DFT results

Q: What does r2SCAN on HSE06 geometries give for the point defect Cd(Al) in wurtzite AlN (charge 0, spin 1/2, about C3v symmetry, nucleus: Al with 4 N at 1.89 to 1.90 Å, 2.8 Å from the atom with the most spin) (remark: the isotropic part lacks core polarization)?
A: The isotropic ²⁷Al HFCC is 4.60 MHz and the ²⁷Al anisotropic hyperfine constant b (A∥ = a + 2b) is 0.33 MHz.

Q: What does PBEsol on HSE06 geometries give for the (Zr(Al) + F(O)) complex in corundum (Al₂O₃) (charge -1, spin 1/2, about C1 symmetry, nucleus: Al with 5 O at 1.81 to 2.06 Å, 2.67 Å from the atom with the most spin) (remark: the isotropic part lacks core polarization)?
A: The isotropic ²⁷Al HFCC is 142 MHz and the ²⁷Al anisotropic hyperfine constant b (A∥ = a + 2b) is 9.61 MHz.